amorphous Si3N4 with 4.3 F and 4.3 NH per nm², band of the Si-F stretch of F bonded to Si (mixed with the Si-N stretch of NH bonded to two Si; motion of the slab's own bonds; the higher in wavenumber of 2 such; 2 modes per cell), 1.2 nm² cell by DFT (PBEsol) (remark: one small patch, and a learned potential made the glass) → average length of the stretching bonds 1.597 Å
hydroxylated (101) face of α-cristobalite SiO₂ with 4.9 OH nm⁻² present as single silanols, band of the O-H stretch of hydrogen-bonded OH bonded to Si (the higher in wavenumber of 2 such; one mode per cell) at the reacting site after the step Hf-O-H* + SiCl4 → Hf-O-SiCl3* + HCl (earlier: HfCl4 binds at O-H and loses Cl as HCl, then H2O replaces the grafted group's Cl with OH, releasing HCl (three times)), 1.6 nm² cell by rev-vdW-DF2 (remark: the product may have lower forms) → average length of the stretching bonds 0.989 Å
clean Si(001)-(2×1) surface, band of the antisymmetric C-H stretch of CH3 bonded to Si (2 modes per cell) at the reacting site after the step SiH3CH3(g) → SiH2CH3* + H* (at the two atoms of one dimer (bare Si and bare Si)), 2.4 nm² cell by r2SCAN+rVV10 (remark: the product may have lower forms) → average length of the stretching bonds 1.093 Å, Cartesian spring constant between the bonded atoms along the internuclear axis 30.4 eV/Å²
clean α-Al₂O₃(0001) surface, band of the Hf-Cl stretch of Cl bonded to Hf (one mode per cell) at the reacting site after the step HfCl4 → HfCl3* + Cl*, 1.4 nm² cell by DFT (PBEsol) (remark: the product may have lower forms) → average length of the stretching bonds 2.313 Å